a single Co adatom on Cu(100) with Pt in a quarter of its top layer was studied in r2SCAN+rVV10 (remark: the added element's arrangement is assumed), where its nearest-neighbor Cu distance at the lowest-energy site equals 2.41 Å, its adatom height at the lowest-energy site, relative to the outermost atom of the clean surface equals 1.61 Å, its net Bader charge at the lowest-energy adsorption site equals 0.29 e and its absolute Hirshfeld spin moment of the adatom at its most stable site equals 2.18 Bohr magnetons.